Simulation summary

DFT-PBEsol gives Sb2O2Te (space group No. 139) a theoretical energy band gap of 0.0 eV.

PBEsol+DMFT predicts that TiMn4Mo5 (space group No. 123) has a theoretical energy band gap of 0.0 eV.

DFT-PBEsol predicts that Au2AlBSe4 (space group I-4) has a theoretical energy band gap of 0.3 eV.

DFT-PBEsol gives PuAl3 (space group No. 166) (+3.6% uniaxial strain along [11-20]) (remark: not the ground state) a cell parameter a of 6.052 angstrom, a unit cell dimension c of 21.11 angstrom, a density ρ of 7.086 g/cm3, a mean NN distance of 2.881 angstrom, a shortest Pu nearest-neighbour distance of 2.959 angstrom and a distance from Pu to its farthest first-shell neighbor of 3.138 angstrom. When unstrained PuAl3 (hexagonal, P63/mmc) is measured, the density is 6.894 g/cm³ (form stable below 1188 K, X-ray density).

SCAN predicts that Hg3PbTe4 (space group Pm-3m) (remark: doubtful: it includes the strain energy of another functional's geometry) has a ΔH_f of -0.1 eV per atom.

r2SCAN+D4 gives Al2SeSCl2 (space group No. 6) (-2.4% uniaxial strain along [010]) a hole conductivity effective mass (directional harmonic mean) of 0.709 mₑ and a median of the optical transition energies of 8.123 eV.

SevenNet-l3i5 (machine-learned potential) predicts that Mn3Fe2Co2 (space group No. 160) has a ΔH_f of 0.0 eV per atom.

MACE-MPA-0 (machine-learned potential) gives Au6Pd2Sn3Sb (space group No. 25) (remark: without LO-TO splitting) a highest optical phonon frequency at Γ of 159 cm⁻¹.